Simulation summary

DFT (PBE) gives a freestanding sheet of In$_3$Ga$_3$S$_3$TeSe$_2$ (remark: doubtful: it includes the strain energy of another functional's geometry) an energy of mixing from InGaSSe and InGaSTe as such sheets of -2.949 meV/atom.

DFT-LDA predicts that a freestanding sheet of In$_3$Ga$_3$S$_3$Te$_2$Se (remark: doubtful: it includes the strain energy of another functional's geometry) has an energy of mixing from InGaSSe and InGaSTe as such sheets of -3.176 meV/atom.